Formula & Space group & System & Functional & Result \\
\hline
ordered Ta0.5Nb0.5P & Imm2, #44 & +3% shear strain between [010] and [001] & PET-OMAD-S (machine-learned potential) & energy relative to the unstrained cell 4.415 meV/atom; shear stress 2.998 GPa \\
Li8GeO6 & P6_3cm, #185 & +1% uniaxial strain along [1-100], other dimensions held & rigid-ion Morse (force field) & energy relative to the unstrained cell 0.455 meV/atom; uniaxial stress, positive in tension 1.478 GPa \\
InNaSe2 & R-3m, #166 & +2.4% uniaxial strain along [1-100] & revPBE+D3(BJ) & energy relative to the unstrained cell 3.190 meV/atom; uniaxial stress, positive in tension 1.797 GPa \\
RuO4 & C2/c & +1.5% biaxial strain in the (100) plane, other dimensions held & r2SCAN+D3(BJ) & energy relative to the unstrained cell 0.073 meV/atom; mean in-plane stress, positive in tension 0.495 GPa \\
ordered Sc0.8In0.2N & R-3m, #166 & +3% biaxial strain in the (0001) plane, other dimensions held & PET-OMat-S (machine-learned potential) & energy relative to the unstrained cell 29.82 meV/atom; mean in-plane stress, positive in tension 12.73 GPa \\
GeTiO4 & P-3m1, #164 & +2.25% uniaxial strain along [11-20] & DFT (PBEsol) & energy relative to the unstrained cell 2.295 meV/atom; uniaxial stress, positive in tension 1.488 GPa \\
BaPbO3 & Imma & -1.5% uniaxial strain along [100] & DFT-LDA & energy relative to the unstrained cell 1.913 meV/atom; uniaxial stress, positive in tension -2.506 GPa \\
ordered AgLiTa1.5Nb0.5O6 & R3, #146 & +1.6% biaxial strain in the (0001) plane, other dimensions held & DFT (PBEsol) & energy relative to the unstrained cell 4.473 meV/atom; mean in-plane stress, positive in tension 4.207 GPa \\